Computed values

ThCr2Si2-type BaRh₂As₂ (#139) / LDA (VWN) / density of states within about 0.2 eV of the Fermi level: 0.697 states/eV per atom
Be₂Cd₃SSe₄ (#119) / PBEsol / mean electron mass: 0.12 electron masses
In₃Al₃P₄As₂ (#156), +2% isotropic strain within the (0001) plane / AM05 / hole mass (harmonic mean over directions): 0.225 m_e
K₂CN₂ (#139) / SevenNet-0 (machine-learned potential) (remark: without LO-TO splitting) / top optical phonon: 2003 cm⁻¹